First-principles data

According to PBEsol, Cs2MgCoAg2S4 (C222) has an onset of strong absorption (10 per μm) of 2.600 eV, a reflectance at 589 nm of 21.31 %, a refractive index at 589 nm of 2.700, an extinction coefficient at 589 nm of 0.183, a refractive index at 193 nm of 1.752 and an extinction coefficient at 193 nm of 1.471.